At the WC level, the (001) surface of MnFe2CoNi2 in P2/m (18.3 Å film) (remark: doubtful: it includes the strain energy of another functional's geometry) shows a surface energy per unit area of 2.40 J m-2.